| Crystal | Space group | Method | Result |
|---|---|---|---|
| CdPb2O2Cl2 | C2/m | rVV10 | computed energy band gap 2.21 eV |
| AuCa2As | Fm-3m | r2SCAN+D3(BJ) | atomic volume 23.1 Å3/atom |